DFT results

r2SCAN molecular dynamics run on AlN(0001), with NH2 on three in four of the top Al atoms and NH3 on the rest, then modified (NH2 replaced by F: 1.0 per nm²), recoil ejection of AlF from the surface, kick along the outward normal to the group AlF as a whole, which has 3 Al-N bonds to the surface and whose Al lies 2.52 Å below the highest atom, 1.00 nm² cell at 0 K, one trajectory after a recoil of 15.69 eV, the departing fragment being the kicked atoms with any ligands that hung on them, less any that have broken away (remark: may be off, as the trajectory didn't conserve energy well) finished: total on-site magnetic moment of the departing fragment's atoms at 6.7 fs = 0.00 Bohr magnetons, total on-site magnetic moment of the departing fragment's atoms at 13.72 fs = 0.00 Bohr magnetons, total on-site magnetic moment of the departing fragment's atoms at 21.63 fs = 0.00 Bohr magnetons, total on-site magnetic moment of the departing fragment's atoms at 33.61 fs = 0.00 Bohr magnetons, total on-site magnetic moment of the departing fragment's atoms at 48.61 fs = 0.28 Bohr magnetons, total on-site magnetic moment of the departing fragment's atoms at 66.61 fs = 0.24 Bohr magnetons
r2SCAN run on monoclinic hafnium dioxide, N–Sn complex (N(O)–Sn(Hf)), charge +1, on the O site with 3 Hf at 2.04 to 2.14 Å, atom: Sn with 6 O at 2.05 to 2.53 Å and 1 N at 2.11 Å, part of the defect finished: Sn Bader charge q (ground state) = 2.48 e
ωB97M-V/SMD//B3LYP-D4 run on the transition state in the aqueous cleavage of the Ge-Si bond of GeH3-SiH3 (a cluster model of SiGe) by HF2⁻ with NH4⁺, 3 further explicit waters, etchant at 1 mol/L, its parts already together, direct path with no adduct; at this point: Ge-F forms, Ge-Si breaks and H transfer finished: Wiberg bond index (WBI) for the Ge-Si bond to the departing group = 0.21, IAO partial charge of the central Ge = 0.76 e, IAO partial charge of the leaving silicon atom = -0.01 e, Wiberg index of the developing Ge···F bond = 0.47
HSE06 run on beta-gallia (space group No. 12), Ge–Ti complex (Ge(Ga)–Ti(Ga)), charge +1, spin 1/2, on the Ga site with 4 O at a mean 1.84 Å and the Ga site with 6 O at a mean 2.00 Å, about C1 symmetry, nucleus: Ga with 4 O at 1.83 to 1.87 Å, 3.45 Å from the atom with the most spin (remark: rough, as it's sensitive to the k-mesh; the isotropic part lacks core polarization) finished: isotropic hyperfine parameter a(⁶⁹Ga) = 15.3 MHz, ⁶⁹Ga anisotropic hyperfine parameter b (A∥ = a + 2b) = 0.74 MHz
r2SCAN run on Al on Ga's site near the interface of amorphous HfO2 on amorphous InGa3Zn2O8, 0.6 Å into the amorphous InGa3Zn2O8 from interface 2, at a site bonded to 4 O (remark: one site in one model; shallow levels aren't counted) finished: Fermi-level-independent charge state in the band gap of amorphous InGa3Zn2O8 = 0.00 e
PBEsol ΔSCF on r2SCAN geometries run on zircon-type hafnium(IV) silicate, B–F complex (B(Si)–F(O)), charge 0, atom: B with 3 O at 1.39 to 1.40 Å, part of the defect (remark: such values missed their lab check, which had only other elements) finished: B 1s core-level shift with respect to B_Si in the -1 charge state = 0.36 eV
r2SCAN+rVV10 run on hydroxylated α-cristobalite SiO2(101) (single silanols, 4.9 OH/nm²), band of the O-H stretch of weakly hydrogen-bonded OH bonded to Si (the higher in wavenumber of 2 such; 2 modes per cell) at the reacting site before the step Sn-O-H* + HfCl4 → Sn-O-HfCl3* + HCl (earlier: SnCl4 binds at O-H and loses Cl as HCl, then H2O replaces the grafted group's Cl with OH, releasing HCl (three times)), 1.6 nm² cell (remark: not checked against measurements) finished: IR band intensity per simulation cell (electric field along the surface normal) = 18 km/mol
rev-vdW-DF2 run on the reaction CH3C* → CH3* + C* on Al-terminated Ni2Al3(10-11) (remark: not checked against measurements) finished: surface reaction energy ΔE, each adsorbate in its own cell = -0.04 eV